DFT results

We ran r2SCAN on Ga2 S6 Sr3 [C2/c] and found that its electron Frohlich coupling is 2.67, its electron polaron binding is 82 meV, its electron polaron mass is 1.5 m_e, its hole Frohlich coupling is 3.02, its hole polaron binding is 94 meV and its hole polaron mass is 2.3 m_e. When SrSe2O5 [P-1] is calculated with r2SCAN, the electron Frohlich coupling is 6.23, the hole Frohlich coupling is 8.17 and the mean longitudinal polar phonon is 44 meV.